First-principles data

At the DFT (r2SCAN) level, rhombohedral SrNi$_2$Si (space group R$\bar{3}$m, No. 166) shows an E$_{form}$ of -0.50 eV atom⁻¹. According to DFT-PBEsol, orthorhombic FrPdH (space group Cmcm, No. 63) has an isotropic shear modulus μ (Hill approximation) of 5.94 GPa, an E$_{Hill}$ of 16.23 GPa, a Hill-averaged Poisson ratio of 0.366, a longitudinal wave velocity of the polycrystalline aggregate of 2.002 km s⁻¹ and a polycrystalline transverse sound velocity of 0.921 km s⁻¹.